{"compound": "gas-phase dissociative ionization e⁻ + Mo(NtBu)2(NMe2)2 → Mo(NtBu)2(NMe2)⁺ + NMe2 + 2 e⁻", "method": "PBE0-D3(BJ)//ωB97X-D3(BJ)", "remark": "not checked against measurements", "thermochemical threshold at 0 K [eV]": 9.40}